Compound, System, Theory, Remark, Logarithm of the equilibrium constant (log_10 K) at 25 °C
the aqueous equilibrium [WO4]²⁻ + C2H2O4 ⇌ [WO2(C2O4)(OH)2]²⁻, "ligand, in any protonation state: oxalate", ωB97M-V/SMD//B3LYP-D4 with 12 explicit outer waters plus a DLPNO-CCSD(T) correction found without them, "not checked against measurements, and ωB97M-V/SMD's mean absolute error on binding constants is 1.8 log units", 11.0